Simulation summary

the reactant complex of the gas-phase ligand exchange Mo((CH3)3CN)2Cl2 + SiH3N(CH3)2 → Mo((CH3)3CN)2(N(CH3)2)Cl + SiH3Cl, singlet
functional: ωB97X-D3(BJ)
length of the Mo–Cl bond that is cleaved in the reaction: 2.37 Å
Mayer bond order (MBO) of the Mo–Cl bond cleaved during the reaction: 0.85
length of the Si–N bond that is cleaved in the reaction: 1.80 Å
Mayer bond order (MBO) of the Si–N bond cleaved during the reaction: 0.84
Mo–N separation for the bond created by the reaction: 2.40 Å
Mayer bond order of the Mo–N bond formed in the reaction: 0.34

a-ZrO₂, reaction Zr-O + HBr → Zr-Br + H-O of one molecule with one Zr-O bond, at the top of the reaction barrier for one typical 2.18 Å bond, first shell of the attacked Zr: 7 O, of the leaving O: 3 Zr at 102° and 103° to the bond
functional: r²SCAN+rVV10
remark: a learned potential made the glass; other bonds change too; the attacked bond doesn't fully break
magnitude of the imaginary frequency with all other glass atoms fixed: 114 cm⁻¹
separation between the Zr under attack and the departing O: 2.13 Å
Zr–Br distance (attacked atom to the molecule's Br): 2.92 Å
separation of the migrating hydrogen from the molecule-derived bromine: 1.51 Å
distance between the leaving-group oxygen and the transferring hydrogen: 1.65 Å

the reaction Al(N(CH3)2)2(Me-amd)* → Al(N(CH3)2)2* + Me-amd* on Al/Cu-terminated η2-CuAl(001) (axes b < c < a), Me-amd: N,N'-dimethylacetamidinate
functional: r²SCAN+rVV10//rev-vdW-DF2
remark: the same calculation in rev-vdW-DF2 missed its lab check; the barrier may be too low, as DFT didn't follow the whole path
forward barrier Ea,fwd, referenced to the adsorbed reactant: 0.99 eV
apparent activation energy relative to the gas-phase reactant: -2.37 eV

H₂_ad on the Si termination of tetragonal WSi₂(112) already bearing Cl adatoms at an areal density of 8.0 nm⁻², 1.24 nm² surface supercell
functional: rev-vdW-DF2
remark: the surface itself rearranges; the layer has a lower arrangement that the search missed; may include a further rebuilding of the surface
r(H–H) within the adsorbate: 0.75 Å

orthorhombic Hf₀.₅Zr₀.₅O₂ thin film between (111)-oriented TiN electrodes, with 5.6 additional oxygen atoms per square nanometer, Zr atom (bonded to 6 O at 2.06 to 2.34 Å and 1 H at 2.27 Å; bonded to the added H; 2.8 Å into the orthorhombic Hf0.5Zr0.5O2 from the electrode's outer plane that the polarization points away from) at H on O's site (1.2 Å outside the electrode's outer plane that the polarization points away from) in a stack
functional: PBEsol ΔSCF on r²SCAN geometries
remark: atoms' shifts narrowly missed their lab check; one small model of the interface; the oxide has a head-to-head domain wall; a final state screened by an electron from the metal, up to 1 eV under the poorly screened one; the oxide's binding energies are probably too high
EB^F(Zr 3d, solid) − EB^V(Zr 3d, ZrF₄ gas): -9.20 eV

ZrN (Fm3̄m), Pᵢ diffusion, P on the N sublattice in equilibrium, displaced N ejected, ambient 1 bar PH₃ plus 1 bar H₂, dilute-limit, compound formation neglected
functional: PBEsol + harmonic transition-state theory on rescaled r²SCAN geometries and vibrations
remark: not checked against measurements; the small cell strains the saddle, raising its energy
log₁₀ of the permeability Φ (atoms m⁻¹ s⁻¹) at 100 °C: -91.5
log₁₀ of the permeability Φ (atoms m⁻¹ s⁻¹) at 400 °C: -40.3
log₁₀ of the permeability Φ (atoms m⁻¹ s⁻¹) at 800 °C: -16.4

Ni3Si (Pm-3m), Nb migration by the vacancy mechanism, on Ni's site, paired with a vacancy of Ni
functional: r²SCAN
niobium Bader net charge in the minimum-energy state: 1.19 e
Nb magnetic moment in the lowest-energy configuration: 0 μB
relaxation volume Ω_rel of the lowest-energy state: 5.8 Å^3
shortest Nb–Ni interatomic distance in the most stable configuration: 2.43 Å
shortest Nb–Si interatomic distance in the most stable configuration: 2.56 Å

interstitially incorporated Ir in amorphous Na₂Si₂O₅, charge state +1, EF at midgap, averaged over the lowest-energy site of each cell
functional: r²SCAN+rVV10 on r²SCAN geometries
remark: not checked against measurements; a learned potential made the glass
incorporation energy with respect to bulk Ir: 3.49 eV
insertion energy relative to an isolated Ir atom: -4.08 eV

baddeleyite-type HfO₂, nearest-neighbor Sc_Hf–Va_O pair, O site surrounded by 3 Hf atoms averaging 2.08 Å away, m_tot(q = 0) = 1 μB, m_tot(q = -1) = 0 μB, q = -1 not in its ground-state configuration
functional: DD-r²SCAN
(0/-1) charge transition level above the VBM: 5.11 eV
(0/-1) charge transition level below the CBM: 1.47 eV

reaction Ni(Me-amd)2* → Ni(Me-amd)* + Me-amd* on Al/Ni-terminated NiAl(110) precovered with 5.5 C2H5 per nm², 1.64 nm² cell, Me-amd: N,N'-dimethylacetamidinate
functional: optB88-vdW//rev-vdW-DF2
remark: the same calculation in rev-vdW-DF2 missed its lab check on clean surfaces' barriers; the barrier may be far too high, as the path may not begin at the reactant's lowest pose; counts from the reactant's rearranged layer; the top may be too high, as its layer is in a higher form than the reactant's; the search may have missed a lower arrangement of the layer; the barrier may be far too high, as the top wasn't joined to the reactant; getting through the layer probably has a higher barrier; no saddle, as the path falls straight to the products
barrier along the proposed path, relative to the gas-phase reactant: 0.09 eV

4H-SiC (P63mc), Be on Si's site next to Ti on Si's site, on the hexagonal site of Si and the quasi-cubic site of Si, net spin 1 μB at charge -1 and 0 μB at charge -2
functional: r²SCAN
remark: this method missed its lab check
(-1/-2) charge transition level above the VBM: 0.75 eV
(-1/-2) charge transition level below the CBM: 1.86 eV

N/W(110) with 7.1 N atoms nm⁻² adsorbed on the originally clean surface, surface unit cell of 0.85 nm²
functional: r²SCAN+rVV10
pre-modification mean Bader charge of surface W that becomes bonded to 2 added N: -0.07 e
average Bader charge on surface W atoms with 2 added N, after surface modification: 0.78 e
dbb(W–W), mean over intact back bonds, before modification, surface W bonded to 2 added N: 2.717 Å
mean bond distance from surface W carrying 2 added N to its back-bonded W neighbours, intact bonds, after modification: 2.768 Å

a free-standing (101) film of 6 cation layers cut from tetragonal (P42/nmc) HfO2, indexed on a 3.6 × 3.6 × 5.2 Å cell, bare, doped with 2 In for Hf and 1 O vacancy per 45 Å² cell, dopants in the middle layers
functional: r²SCAN on r²SCAN+rVV10 geometries
remark: not checked against measurements; the doped film is only metastable; includes a rearrangement of a face
In incorporation energy per In (bixbyite In₂O₃ in, monoclinic HfO₂ out): 0.485 eV per In
size of the change in the vacuum-level discontinuity caused by doping: 0.26 eV

N₂ adsorbed on the MeCp-precovered Rh(111) surface (1.9 MeCp/nm²), 1.57 nm² surface supercell
functional: RPBE//rev-vdW-DF2
remark: the same calculation in rev-vdW-DF2 missed its lab check on clean surfaces
chemisorption or physisorption energy (negative if bound): -0.16 eV

amorphous 2:1:3 indium-gallium-zinc oxide, Ga atom (bonded to 4 O; 3.99 Å from the defect) at interstitial H (charge -1; as a hydroxyl; nearest metals Zn at 2.5 Å, Zn at 2.5 Å, In at 2.7 Å, Ga at 2.7 Å and Zn at 3.2 Å)
functional: LAK on r²SCAN geometries
remark: such values missed their lab check; a learned potential made the glass; it may ionize in a larger cell; metals trap two of the electrons, and in HSE06 such forms are almost never as stable as charge +1; the sign means little, as η is near 1
⁷¹Ga QCC (C_Q): 12.4 MHz

wurtzite GaN (P63mc), interstitial Rh, charge +3, atom: N with 4 Ga at 2.01 to 2.05 Å and 1 Rh at 2.21 Å, 2.2 Å from the defect
functional: r²SCAN
ground-state Bader charge of N: -1.51 e
shift in the QTAIM atomic charge of N from its value in the defect-free crystal: 0.10 e

zb-AlN:Ga,Lu with Ga on 4.17% and Lu on 4.17% of cation sites, relaxed lattice parameters and positions (zero stress), one Al₄₄Ga₂Lu₂N₄₈ SQS, no configurational averaging
functional: PBEsol
remark: not checked against measurements
energy referenced to the wurtzite polymorph: 46.8 meV per formula unit

bixbyite In₂O₃, nearest-neighbor Ga_In–Oᵢ pair, charge +1, C1 symmetry, local vibrational mode: the only one, mainly a stretch of O-O
functional: r²SCAN
remark: its lab check passed, but had no case like this
wave number within the harmonic approximation: 1057 cm⁻¹
harmonic LVM frequency with the defect's ¹⁶O replaced by ¹⁸O: 1027 cm⁻¹
harmonic vibrational frequency with one ¹⁶O atom 1.35 Å from the defect's O replaced by ¹⁸O: 1029 cm⁻¹

Al3Ir (P63/mmc), free-standing 0.79 nm diameter [10-10] nanowire, 24 atoms per repeat, as Al18Ir6, 300 K, current along the wire
functional: PBEsol + non-self-consistent spin-orbit coupling on rescaled r²SCAN geometries
remark: not checked against measurements
ballistic Landauer conductance at μ − EF = -0.2 eV: 2.22 G₀
ballistic Landauer conductance at μ − EF = -0.1 eV: 2.53 G₀
ballistic Landauer conductance at μ − EF = +0.1 eV: 2.25 G₀
ballistic Landauer conductance at μ − EF = +0.2 eV: 1.88 G₀

Au interface diffusion at the Ir(111) ∥ α-quartz SiO₂(0001) CSL interface (O-terminated), commensurate 13:4 interface supercell, rotated 13.9°, SiO₂ strained -0.4%/-0.4%
functional: RPBE
remark: the same calculation in r2SCAN missed its lab check; an idealized interface; may depend on the cell's width
activation energy for diffusion along [1̄01] (including any defect formation energy): 2.66 eV
activation energy for diffusion along [12̄1] (including any defect formation energy): 2.66 eV
activation energy difference relative to bulk diffusion, along the easiest direction: -1.06 eV
Qgb,min − Q_bulk + E_seg: -2.60 eV

O-precovered Ru(0001) (0.25 ML, hcp sites, 2×2), N atom (bonded to H, and to 3 Ru of the surface) of intact adsorbed NH, 0.99 nm⁻² coverage
functional: r²SCAN ΔSCF on r²SCAN+rVV10 geometries
EB(N 1s) (EF = 0, calibrated to one experimental line): 397.41 eV

cubic Y2O3 (Ia-3), F on O's site next to N on O's site, charge +1, spin 1/2, about C1 symmetry, nucleus: N with 4 Y at 2.31 to 2.48 Å, part of the defect and with the most spin
functional: DD-PBE0 on HSE06 geometries
isotropic hyperfine parameter A_iso of ¹⁴N: 13.3 MHz
¹⁴N dipolar HFCC A_dip (A∥ = A_iso + 2A_dip): 36.0 MHz
¹⁴N nuclear quadrupole coupling constant: 6.52 MHz
N↑ − N↓ in the atom's Voronoi cell: 0.868 electrons

Al₃InP₄ (P4̄3m), Ruᵢ, atomically ordered alloy, growth limit most favourable to defect formation, ruthenium chemical potential of -0.72 eV measured from the element
functional: r²SCAN with HSE06 band edges
remark: a lower state may be missing; an unsure finite-size correction; not checked against measurements
ΔEf(q = +3) with the Fermi energy at the VBM: 1.79 eV

amorphous InGaZnO4 of low density (5.24 g/cm³), Ga atom (neighbours O at 1.80, 1.80, 1.81 and 1.97 Å; nearest metal In at 3.00 Å; 2.84 Å from the defect) at an O vacancy (charge +2; the missing O was bonded to 1 In and 2 Ga; nearest metals Ga at 2.0 Å, In at 2.6 Å, Zn at 2.8 Å, Ga at 2.8 Å and Ga at 3.2 Å)
functional: r²SCAN
remark: not checked against measurements; a learned potential made the glass; includes a lasting rearrangement of the glass; without the cell's charged background, about 0.2 eV higher per unit of positive charge; with the core hole its sign may differ
initial-state contribution to the Ga 1s binding energy shift from the average over Ga atoms in the defect-free film: -0.42 eV
Ga 1s binding energy shift without final-state effects, relative to the same atom in the absence of the defect: 0.32 eV

amorphous In-Zn oxide (In:Zn = 2:1), In atom (bonded to 5 O; 3.63 Å from the defect) at an O vacancy (charge +2; the missing O was bonded to 4 In and 1 Zn; nearest metals In at 2.3 Å, In at 2.3 Å, Zn at 2.4 Å, In at 2.4 Å and In at 2.5 Å)
functional: r²SCAN
remark: not checked against measurements; a learned potential made the glass; without the cell's charged background, about 0.2 eV higher per unit of positive charge; with the core hole its sign may differ
initial-state contribution to the In 1s binding energy shift from the average over In atoms in the defect-free film: -0.04 eV
In 1s binding energy shift without final-state effects, relative to the same atom in the absence of the defect: 0.03 eV

ZrS₂ (P3̄m1), 1T, (0001)[1̄100] shear, other stresses relaxed
functional: r²SCAN+rVV10
remark: not checked against measurements; the indices depend on the axes' setting, which may be turned 180° about c from the usual one
engineering shear strain γ at the ideal shear strength: 12.2 %

zincblende GaAs (F4̄3m), Ptᵢ, charge +1, spin 1/2, about C1 symmetry, nucleus: Ga with 3 As at 2.40 to 2.57 Å and 1 Pt at 2.43 Å, 3.0 Å from the atom with the most spin
functional: DD-PBE0 on HSE06 geometries
N↑ − N↓ in the atom's Voronoi cell: 0.020 electrons

Si (Fd3̄m), Cr on Si's site at the 30° Shockley partial, Burgers vector 1/6⟨112⟩, line along ⟨110⟩, glide plane (111), core structure: glide set, with its core atoms paired along the line, one defect per 15.4 Å of line
functional: HSE06 on r²SCAN geometries
remark: the same calculation in r2SCAN missed its lab check
binding energy to the dislocation (positive = attractive) at a Fermi level 0.16 eV above the VBM: 0.54 eV
binding energy to the dislocation (positive = attractive) at a Fermi level 1.11 eV above the VBM: 0.93 eV

hydroxylated wurtzite ZnO(0001), with 5.6 bridging OH per nm², F atom (in ClF2; bonded to Cl; accepting an H bond from O) of reacted ClF3 (split into ClF2 (on O and Zn) and F (on Zn)), coverage 0.92 per nm²
functional: PBEsol ΔSCF on r²SCAN+rVV10 geometries
remark: its lab check passed, but had no case like this; the slab has an unscreened polarization field; the slab's own field lowers the top's lines by roughly 0.2 eV against the substrate's; other products may be lower; less sure, as electrons probably drifted into a level that the hole pulls down
BE(F 1s) relative to E_vac of the surface prior to adsorption (single-line experimental calibration): 688.02 eV

Al₃Ti (I4/mmm), S trapped at a vacancy of Al, lowest-energy Al site
functional: PBEsol on rescaled r²SCAN geometries
remark: not checked against measurements
log₁₀ cv for 50% S trapping at 100 °C (cv in vacancies per host atom): -62.4
log₁₀ cv for 50% S trapping at 400 °C (cv in vacancies per host atom): -35.0
log₁₀ cv for 50% S trapping at 800 °C (cv in vacancies per host atom): -22.2

SiO₂(101) (α-cristobalite, 4.9 single silanols/nm²), reaction O-Ta(NtBu)(NEtMe)2* + H2O → O-Ta(NtBu)(NEtMe)(OH)* + HNEtMe (co-reactant's ligand exchange; following O-H* + Ta(NtBu)(NEtMe)3 → O-Ta(NtBu)(NEtMe)2* + HNEtMe; the grafted Ta is bonded to one O of the surface), 1.63 nm² surface cell
functional: RPBE//r²SCAN+rVV10
remark: r2SCAN+rVV10 missed its lab check on barriers; a higher saddle may lie on the way; a lower path may exist; the reference surface relaxed to a lower form
transition-state energy above the adsorbed reactants: 0.61 eV
transition-state energy relative to the separated reactants: 0.35 eV
reverse activation energy relative to the adsorbed products: 0.51 eV

zircon-type ZrSiO₄, Er_Si
functional: r²SCAN
remark: this charge state isn't settled
nearest-neighbour Er–O distance, charge state +3: 2.00 Å
displacement of Er from the lattice site in charge state +3: 1.58 Å
nearest-neighbour Er–O distance, charge state +2: 2.02 Å
displacement of Er from the lattice site in charge state +2: 1.39 Å
nearest-neighbour Er–O distance, charge state 0: 2.00 Å
displacement of Er from the lattice site in charge state 0: 0.57 Å